r²SCAN+SOC predicts that the (110) facet of AlZn2La3 in P4/mmm (5.2 Å film) (remark: doubtful) has an electronic density of states near the Fermi level (within about 0.2 eV) of 0.884 states/eV per atom.